Simulation summary

Compound	Space group	Case	Method	Remark	Result	measured
Ga2 Hf1 Pt1	No. 63	-	r2SCAN	-	cell volume per atom 16.6 Å^3/atom	-
Cl4 Cs1 Tl1 Zn1	No. 107	-	LDA	-	frequency of the lowest Γ-point optical mode (negative values denote imaginary frequencies) 30.97 cm-1	-
ordered RbLiS₀.₅Se₀.₅	No. 99	fixed K₂Li₂SSe cell	PBEsol	-	calculated energy gap 2.94 eV	-
barium zinc oxysulfide	No. 186	-	DSH	-	calculated energy gap 4.37 eV	BaZnOS (orthorhombic): band gap = 3.9 eV
Ag2 Sc1 Se6 Sr2 Y1	No. 8	-	HSE06	-	calculated smallest direct gap 1.405 eV	-
Ir2 Ni1 Ti3 Zn3	No. 189	-	HSE06	doubtful: it includes the strain energy of another functional's geometry	ΔEf -0.59 eV atom⁻¹	-
Al6 As3 Ga1 Sb4	No. 160	-	HSE06	-	electron effective mass 0.12 m_e	-
Ge1 Mg1 Pb3 Te5	No. 160	-	PBEsol	doubtful	electron effective mass 0.15 m_e	-
Cl6 Cs2 Fr1 I3	No. 12	-	PBEsol	-	cell volume per atom 34.7 Å^3/atom	-
NiPtAl2	P4/mmm	-0.8% uniaxial strain along [001]	GAM	without LO-TO splitting	maximum zone-center phonon frequency (no LO-TO splitting) 351 cm-1	-
Sb2Se2Te	R3m	-3% uniaxial strain along [0001], other dimensions held	rVV10	-	frequency of the lowest Γ-point optical mode (negative values denote imaginary frequencies) 48.28 cm-1	-
hexagonal Fe₃Sn	-	(0001) plane strained biaxially by +2.4%, remaining dimensions unchanged	MACE-MPA-0 (machine-learned potential)	without LO-TO splitting	maximum zone-center phonon frequency (no LO-TO splitting) 175 cm-1	-